First-principles data

r2SCAN+D4 run on Si3H3OBr7·H2O (P1, #1) finished: density = 2.83 g/cm^3
r2SCAN run on M'-LuTaO4 (P2/c) finished: density = 9.73 g/cm^3; vs measured: LuTaO4 (phase not stated): density = 9.75 g/cm³
r2SCAN run on chromium hafnium fluoride CrHfF6 (I4/mmm, #139) finished: density = 4.15 g/cm^3, E_compound − E_competing phases = 53 meV per atom, energy of cohesion = 5.42 eV/atom
r2SCAN run on Mg2MnZn intermetallic (F-43m, #216) finished: density = 4.05 g/cm^3, energy of cohesion = 2.02 eV/atom, D(EF) = 0.344 per eV per atom
r2SCAN+rVV10 run on Bi2HLiO6 (P1, #1) finished: density = 6.93 g/cm^3, E_compound − E_competing phases = 115 meV per atom, energy of cohesion = 3.72 eV/atom
r2SCAN run on MnNiO8P2 (C2/m, #12) finished: density = 4.11 g/cm^3
r2SCAN+rVV10 run on AsCd3I3 (Cm, #8) finished: density = 5.14 g/cm^3, E_compound − E_competing phases = 22 meV per atom, energy of cohesion = 2.12 eV/atom
r2SCAN run on Th2Ni17 intermetallic (R-3m, #166) finished: density = 10.19 g/cm^3, E_compound − E_competing phases = 22 meV per atom, energy of cohesion = 5.00 eV/atom, D(EF) = 1.13 per eV per atom
r2SCAN run on half-Heusler LiMgSb (F-43m, #216) finished: density = 3.48 g/cm^3, E_compound − E_competing phases = -85 meV per atom, energy of cohesion = 2.65 eV/atom
r2SCAN run on As2Li2Si (Fdd2, #43) finished: density = 3.29 g/cm^3, energy of cohesion = 3.25 eV/atom
r2SCAN run on hafnium iridium beryllium silicide Hf6Ir8Be8Si7 (Fm-3m, #225) finished: density = 12.48 g/cm^3, E_compound − E_competing phases = 68 meV per atom, energy of cohesion = 6.28 eV/atom, D(EF) = 0.29 per eV per atom
r2SCAN+D4 run on Br2Ge2S3 (P-3, #147) finished: density = 3.23 g/cm^3, E_compound − E_competing phases = 0 meV per atom; vs measured: Br2Ge2S3 (triclinic, P-1): density = 3.36 g/cm³ (calculated from X-ray cell)
PBE run on BiCrOS2 (Pnma, #62) finished: density = 6.44 g/cm^3, E_compound − E_competing phases = 124 meV per atom, energy of cohesion = 4.02 eV/atom
PBE run on zirconium tungsten carbide ZrWC2 (R-3m, #166), spin-paired calculation finished: density = 10.76 g/cm^3, energy of cohesion = 7.98 eV/atom, D(EF) = 0.29 per eV per atom
r2SCAN+rVV10 run on Be11C4N2 (P-4m2, #115) finished: density = 2.53 g/cm^3, E_compound − E_competing phases = 62 meV per atom, energy of cohesion = 5.41 eV/atom
r2SCAN+rVV10 run on zirconium iron phosphide Zr2FeP2 (P-3m1, #164) finished: density = 6.21 g/cm^3, E_compound − E_competing phases = 72 meV per atom, energy of cohesion = 5.98 eV/atom, D(EF) = 0.20 per eV per atom